* gas-phase reaction Ti(NH₂)₃I + NH₃ → Ti(NH₂)₄ + HI: r2SCAN-D4//ωB97X-D3(BJ) (remark: the same calculation in ωB97M-V missed its lab check on transition metals' reaction enthalpies) reaction enthalpy at 298 K 97.1 kJ/mol
* gas-phase ligand exchange Co(tmeda)Cl2 + Al(C2H5)3 → Co(tmeda)(C2H5)Cl + Al(C2H5)2Cl, tmeda: tetramethylethylenediamine: r2SCAN-D4//ωB97X-D3(BJ) (remark: not checked against measurements) reaction enthalpy at 298 K 17.0 kJ/mol
* the gas-phase protolysis Pt(acac)2 + CH3CH(CH3)OH → Pt(CH3CH(CH3)O)(acac) + Hacac, Hacac: acetylacetone (enol), acac: acetylacetonate: r2SCAN-D4//ωB97X-D3(BJ) (remark: the same calculation in ωB97M-V missed its lab check on transition metals' reaction enthalpies; a species has a lower, rearranged form) reaction enthalpy at 298 K 153.5 kJ/mol
* NbF₅ + SiHCl → Nb(SiHClF)F₄ (insertion, gas phase): r2SCAN-D4//ωB97X-D3(BJ) (remark: the same calculation in ωB97M-V missed its lab check on transition metals' reaction enthalpies) reaction enthalpy at 298 K -171.3 kJ/mol
* gas-phase ligand exchange MgCp2 + AlH3 → MgHCp + AlH2Cp: PBE0-D3(BJ)//ωB97X-D3(BJ) (remark: not checked against measurements) reaction enthalpy at 298 K 50.7 kJ/mol
* gas-phase silylation MoO2(acac)2 + SiH2Cl2 → MoO2(SiHCl2)(acac) + Hacac, Hacac: acetylacetone (enol), acac: acetylacetonate: r2SCAN-D4//ωB97X-D3(BJ) (remark: not checked against measurements; a species has a lower, rearranged form) reaction enthalpy at 298 K 97.4 kJ/mol
* gas-phase reaction AlCl₂F + HCl → AlCl₃ + HF: PW6B95-D3(BJ)//ωB97X-D3(BJ) reaction enthalpy at 298 K 24.0 kJ/mol
* gas-phase abstraction Pt(CH3)3Cp + O → Pt(CH2)(CH3)2Cp + OH: ωB97M-V//ωB97X-D3(BJ) (remark: this method missed its lab check on transition metals' reaction enthalpies) reaction enthalpy at 298 K -12.0 kJ/mol, Gibbs energy of reaction at 100 °C and 1 bar -23.4 kJ/mol, Gibbs energy of reaction at 200 °C and 1 bar -27.0 kJ/mol, Gibbs energy of reaction at 300 °C and 1 bar -30.8 kJ/mol, Gibbs energy of reaction at 400 °C and 1 bar -34.8 kJ/mol
* gas-phase oxidative addition Rh(hfac)(CO) + N2H4 → Rh(hfac)(NH2)2(CO), hfac: hexafluoroacetylacetonate: ωB97M-V//ωB97X-D3(BJ) (remark: this method missed its lab check on transition metals' reaction enthalpies) reaction enthalpy at 298 K -111.5 kJ/mol, Gibbs energy of reaction at 100 °C and 1 bar -47.7 kJ/mol, Gibbs energy of reaction at 200 °C and 1 bar -30.7 kJ/mol, Gibbs energy of reaction at 300 °C and 1 bar -14.1 kJ/mol, Gibbs energy of reaction at 400 °C and 1 bar 2.3 kJ/mol
* reaction Nb(CH₃)₃Cl₂(g) + Si₂H₆(g) → Nb(SiH₃)(CH₃)₂Cl₂(g) + SiH₃CH₃(g): PW6B95-D3(BJ)//ωB97X-D3(BJ) (remark: not checked against measurements) reaction enthalpy at 298 K -15.9 kJ/mol
* the gas-phase insertion HfF4 + SiHCl → Hf(SiHClF)F3: PBE0-D3(BJ)//ωB97X-D3(BJ) (remark: the same calculation in ωB97M-V missed its lab check on transition metals' reaction enthalpies; an atom bridges the metal and another atom in the product) reaction enthalpy at 298 K -109.1 kJ/mol
* gas-phase insertion TaH3Cp2 + SiCl2 → TaH2(SiHCl2)Cp2: r2SCAN-D4//ωB97X-D3(BJ) (remark: the same calculation in ωB97M-V missed its lab check on transition metals' reaction enthalpies) reaction enthalpy at 298 K -227.3 kJ/mol
* vapor-phase conversion of SiHI₂CH₃ and Al(CH₃)₃ into SiI₂(CH₃)₂ and AlH(CH₃)₂ by exchange of ligands: ωB97M-V//ωB97X-D3(BJ) (remark: not checked against measurements) reaction enthalpy at 298 K -13.3 kJ/mol, Gibbs energy of reaction at 100 °C and 1 bar -10.9 kJ/mol, Gibbs energy of reaction at 200 °C and 1 bar -10.7 kJ/mol, Gibbs energy of reaction at 300 °C and 1 bar -10.5 kJ/mol, Gibbs energy of reaction at 400 °C and 1 bar -10.3 kJ/mol
* the gas-phase protolysis BBr3 + H2O2 → BBr2OOH + HBr: PW6B95-D3(BJ)//ωB97X-D3(BJ) reaction enthalpy at 298 K -59.8 kJ/mol
* vapor-phase conversion of Sn(CH₃)₄ and Si₂H₆ into SnH(CH₃)₃ and CH₃SiH₂SiH₃ by exchange of ligands: CCSD(T)//ωB97X-D3(BJ) (remark: not checked against measurements) reaction enthalpy at 298 K -8.3 kJ/mol
* gas-phase protolysis SiH(N(CH3)2)3 + N2H4 → Si(N(CH3)2)3(NHNH2) + H2: PBE0-D3(BJ)//ωB97X-D3(BJ) reaction enthalpy at 298 K -55.5 kJ/mol
* gas-phase reaction Ta(OH)I₄ + H₂O → Ta(OH)₂I₃ + HI: r2SCAN-D4//ωB97X-D3(BJ) (remark: the same calculation in ωB97M-V missed its lab check on transition metals' reaction enthalpies) reaction enthalpy at 298 K -35.0 kJ/mol
* the gas-phase ligand exchange Al(C2H5)2(CH3) + Zn(C2H5)2 → Al(C2H5)3 + Zn(C2H5)(CH3): r2SCAN-D4//ωB97X-D3(BJ) (remark: not checked against measurements) reaction enthalpy at 298 K -1.6 kJ/mol
* gas-phase reaction HfCp2Cl2 + Si(NH2)4 → Hf(NH2)Cp2Cl + SiCl(NH2)3, second reactant: a molecular model of an amino group; surface modeled: silicon nitride: ωB97M-V//ωB97X-D3(BJ) (remark: not checked against measurements) reaction enthalpy at 298 K 53.2 kJ/mol, Gibbs energy of reaction at 100 °C and 1 bar 43.7 kJ/mol, Gibbs energy of reaction at 200 °C and 1 bar 40.9 kJ/mol, Gibbs energy of reaction at 300 °C and 1 bar 38.2 kJ/mol, Gibbs energy of reaction at 400 °C and 1 bar 35.3 kJ/mol
* gas-phase reaction SiBr₄ + H₂O₂ → SiBr₃OOH + HBr: CCSD(T)//ωB97X-D3(BJ) reaction enthalpy at 298 K -14.1 kJ/mol
* gas-phase protolysis Pt(MeCp)(CH3)2Cl + HCl → Pt(MeCp)(CH3)Cl2 + CH4: r2SCAN-D4//ωB97X-D3(BJ) (remark: the same calculation in ωB97M-V missed its lab check on transition metals' reaction enthalpies) reaction enthalpy at 298 K -57.8 kJ/mol
* vapor-phase conversion of BBr₃ and TiCl₄ into BBr₂Cl and TiBrCl₃ by exchange of ligands: PBE0-D3(BJ)//ωB97X-D3(BJ) (remark: not checked against measurements) reaction enthalpy at 298 K -11.5 kJ/mol
* gas-phase reaction Ir(C₂H₄)(acac) + CH₃CH₂I → Ir(C₂H₄)(C₂H₅)(acac)I, acac: acetylacetonate: ωB97M-V//ωB97X-D3(BJ) (remark: this method missed its lab check on transition metals' reaction enthalpies) reaction enthalpy at 298 K -217.6 kJ/mol, Gibbs energy of reaction at 100 °C and 1 bar -145.2 kJ/mol, Gibbs energy of reaction at 200 °C and 1 bar -125.4 kJ/mol, Gibbs energy of reaction at 300 °C and 1 bar -105.6 kJ/mol, Gibbs energy of reaction at 400 °C and 1 bar -86.0 kJ/mol
* the gas-phase protolysis GaF3 + PH3 → Ga(PH2)F2 + HF: PW6B95-D3(BJ)//ωB97X-D3(BJ) reaction enthalpy at 298 K 6.3 kJ/mol
* gas-phase reaction SiHCl₃ + CH₃SH → SiCl₃SCH₃ + H₂: ωB97M-V//ωB97X-D3(BJ) reaction enthalpy at 298 K -50.6 kJ/mol, Gibbs energy of reaction at 100 °C and 1 bar -34.7 kJ/mol, Gibbs energy of reaction at 200 °C and 1 bar -30.4 kJ/mol, Gibbs energy of reaction at 300 °C and 1 bar -26.5 kJ/mol, Gibbs energy of reaction at 400 °C and 1 bar -22.7 kJ/mol
* gas-phase silylation WH2Cp2 + SiHCl3 → WH(SiCl3)Cp2 + H2: PBE0-D3(BJ)//ωB97X-D3(BJ) (remark: not checked against measurements) reaction enthalpy at 298 K -74.0 kJ/mol
* abstraction CoH(PF₃)₄(g) + Cl(g) → Co(PF₃)₄(g) + HCl(g): r2SCAN-D4//ωB97X-D3(BJ) (remark: the same calculation in ωB97M-V missed its lab check on transition metals' reaction enthalpies) reaction enthalpy at 298 K -130.3 kJ/mol
* the gas-phase oxidative addition Rh(Me-amd)(CO)2 + CH4 → RhH(Me-amd)(CH3)(CO)2, Me-amd: N,N'-dimethylacetamidinate: PW6B95-D3(BJ)//ωB97X-D3(BJ) (remark: the same calculation in ωB97M-V missed its lab check on transition metals' reaction enthalpies) reaction enthalpy at 298 K 114.5 kJ/mol
* the gas-phase protolysis TiCp(OH)2Cl + H2O → TiCp(OH)3 + HCl: r2SCAN-D4//ωB97X-D3(BJ) (remark: the same calculation in ωB97M-V missed its lab check on transition metals' reaction enthalpies) reaction enthalpy at 298 K 40.8 kJ/mol
* the gas-phase protolysis MoH2Cp2 + (CH3)3CNH2 → MoH((CH3)3CNH)Cp2 + H2: PW6B95-D3(BJ)//ωB97X-D3(BJ) (remark: the same calculation in ωB97M-V missed its lab check on transition metals' reaction enthalpies) reaction enthalpy at 298 K 63.6 kJ/mol
* gas-phase reaction MoI₄ + HCOOH → Mo(HCOO)I₃ + HI: CCSD(T)//ωB97X-D3(BJ) (remark: the same calculation in ωB97M-V missed its lab check on transition metals' reaction enthalpies) reaction enthalpy at 298 K 31.8 kJ/mol
* abstraction SnCl₂(g) + CH₃(g) → SnCl(g) + CH₃Cl(g): PW6B95-D3(BJ)//ωB97X-D3(BJ) reaction enthalpy at 298 K 47.9 kJ/mol